ramsdellite MnO2 in #62 by r2SCAN with spin–orbit coupling => orbital magnetic moment of manganese with spins along c -0.014 μ_B, orbital moment μL of Mn for b-axis magnetisation -0.012 μ_B
LaFeRhSi2 in I-4m2 by r2SCAN with spin–orbit coupling => orbital moment μL of Rh for b-axis magnetisation 0.003 μ_B, orbital moment μL of Si for b-axis magnetisation -0.001 μ_B
MnNi4Ge in #12 by r2SCAN with spin–orbit coupling => orbital moment μL of Mn for b-axis magnetisation 0.017 μ_B, Mn orbital moment for magnetization along [0.28 0 1] 0.018 μ_B
Sr2ZnRhO6 in I4/m by r2SCAN with spin–orbit coupling => orbital magnetic moment of rhodium with spins along c 0.010 μ_B, μ_orb of Rh (spins ∥ [110]) 0.013 μ_B